N-terminated ε-Fe2N-structured Ta2N(−12−11)–Ca(111) interface by r2SCAN+rVV10 → work of separation 2.02 J/m^2, effective work of adhesion min(W_sep, 2γ_metal) 1.12 J/m^2, contact angle θ 0 °, equilibrium interfacial distance d_0 1.47 Å
Fm-3m PtSn2(110) on Pnma LaScO3(100) by r2SCAN+rVV10 (remark: this method failed a lab check: work of separation) → work of separation 0.775 J/m^2
IrO2(100) (P42/mnm)/Y3TaO7(100) (C2221) contact by r2SCAN+rVV10 with HSE06 band edges (remark: this method failed a lab check: a barrier's change between two metals on one substrate) → n-type Schottky barrier 2.98 eV, p-type Schottky barrier 2.08 eV
interface between RhSi and SiGe(001) by DFT-r2SCAN → specific interface energy γ_i 1.19 J/m^2
I4/mmm Sr4P2O(001) on P3221 SiO2(01-11) by r2SCAN+rVV10 → work of separation 1.28 J/m^2, shortest interatomic distance across the interface 2.19 Å, interface dipole potential step ΔV -1.35 eV
GaN with an amorphous Al0.8B0.2O1.5 overlayer by r2SCAN with hybrid band edges (remark: a learned potential made the glass; this method failed a lab check: barrier for electrons) → electron injection barrier 3.15 eV
LaTaO4(001) (P21/c)/SiS2(010) (Ibam) by r2SCAN+rVV10 → work of separation 0.279 J/m^2, shortest interatomic distance across the interface 2.92 Å, interface dipole potential step ΔV -0.00187 eV
Bi2Te3 on TiNBr by HSE06 with r2SCAN's spin-orbit shift (remark: unreliable, as it has next to no gap) → calculated band gap E_g of TiNBr 1.60 eV